First-principles data

| formula | space group | system | method | result |
|---|---|---|---|---|
| GdAG | Ia$\bar{3}$d, No. 230 | - | DFT (r2SCAN) | G 109 GPa; Young's modulus of elasticity 273 GPa |
| LiTa$_{4}$Os$_{5}$(001) surface | C2/m, No. 12 | - | DFT (r2SCAN) | γ$_{surf}$ 2.93 J m-2 |
| WCoBe | Imma, No. 74 | hydrogen in an interstitial position | DFT (r2SCAN) | H binding energy (one added atom) -0.48 eV; V(host + one H atom) − V(host) 2.9 Å^3; ΔM$_{tot}$ of the cell on adding one H atom -0.56 μB |
| LiCrHfS4 | Imma | - | DFT (r2SCAN) | mean atomic volume 19.6 Å³/atom |